First-principles data

According to RPBE, C14 YOs2 [P63/mmc] (remark: not checked against measurements; the lattice has imaginary phonons at 295 K in one or more functionals) has a (ħω_p,a)² of 12.4 eV² and a ħ²ω_p² (Drude, E ∥ c) of 22.7 eV².